Simulation summary

crystal, symmetry, method, result
tetragonal K₂AgAlH₆, "I4/mmm, tetragonal", r2SCAN, formation energy -0.19 eV/atom
CrMnFeAs, F-43m, r2SCAN, colour CIELAB (L*) 77; colour CIELAB (a*) 6; colour CIELAB (b*) 0.00; colour CIELAB (C*) 6
monoclinic Y₂Co₃Si₅, "C2/c, monoclinic", r2SCAN, field gradient Vzz (Y) -1.72 ×10²¹ V/m²; field gradient's asymmetry (Y) 0.32
C16H15IN2, P-1, r2SCAN+rVV10, mean Bader basin volume (C) 10.4 Å³; mean Bader basin volume (H) 6.3 Å³; mean Bader basin volume (N) 12.7 Å³; mean Bader basin volume (I) 57.2 Å³
tetragonal Y₅Rh₂Sb, "I4/mcm, tetragonal", r2SCAN, interband ε2 (3 eV) 13; interband ε2 (5 eV) 7.4
trigonal Zr₂Mn, "P3̄m1, trigonal", r2SCAN, width of hyperbolic range 0.00 eV; mean interband ε2 from 800 to 2500 nm 58
rhombohedral Rb₄Au₇Sn₂, "R3̄m, rhombohedral", r2SCAN, bulk modulus 41 GPa
trigonal GeSi, "P3̄m1, trigonal", r2SCAN, distance to the next valence band 0.00 eV
tetragonal LaAuGa₂Al₄, "P4/mmm, tetragonal", r2SCAN, nearest neighbours (Ga–Ga) 2.44 Å; nearest neighbours (Au–Al) 2.61 Å; nearest neighbours (Ga–Al) 2.61 Å; nearest neighbours (La–Ga) 3.32 Å
tetragonal Mg₃WIr₄, "P4/mmm, tetragonal", r2SCAN, reflectance (450 nm) 55 %; reflectance (550 nm) 52 %; reflectance (633 nm) 51 %; reflectance (650 nm) 51 %
tetragonal V₄Ga₂N, "I4₁/amd, tetragonal", r2SCAN, interband ε2 (0.5 eV) 71; interband ε2 (0.75 eV) 53; interband ε2 (1 eV) 43; interband ε2 (1.25 eV) 33; interband ε2 (1.5 eV) 28; interband ε2 (2 eV) 24
monoclinic Ca₃NiZn₃, "C2/m, monoclinic", r2SCAN, field gradient Vzz (Ni) -1.28 ×10²¹ V/m²; field gradient's asymmetry (Ni) 0.09; quadrupole coupling size (Ni) 5.01 MHz; highest NQR line (Ni) 2.51 MHz
C5H5BrCuN3O2, P21/c, r2SCAN+rVV10, nearest neighbours (N–H) 1.01 Å; nearest neighbours (C–H) 1.08 Å; nearest neighbours (O–N) 1.23 Å; nearest neighbours (C–N) 1.33 Å; nearest neighbours (C–C) 1.36 Å; nearest neighbours (Cu–N) 2.00 Å
Cs3SrPu2Br9, P-3m1, r2SCAN+U, mean Bader charge (Cs) 0.90 e; mean Bader charge (Sr) 1.57 e; mean Bader charge (Pu) 1.50 e; mean Bader charge (Br) -0.81 e
YMgGa3, I-4m2, r2SCAN, nearest neighbours (Ga–Ga) 2.42 Å; nearest neighbours (Mg–Ga) 2.65 Å; nearest neighbours (Y–Ga) 3.18 Å
AgMn2InTe4, I-42m, r2SCAN+rVV10 shifted to the HSE06 gap, calculated onset above band gap 0.04 eV; onset of direct absorption at 10 per μm 2.43 eV; direct absorption at 589 nm 0.00 per μm; efficiency of an ideal solar cell 0.5 μm thick by direct absorption 18.9 %